Computed values

According to r2SCAN meta-GGA, phosphorus replacing nickel at a Σ9 (221)/[1-10] symmetrical tilt grain boundary in NiAl with the CsCl structure (1.35 solute atoms per nm²) (remark: not checked against measurements; a lower structure may exist) has a lowest segregation energy relative to the same kind of site in bulk NiAl (negative if bound) of -1.77 eV.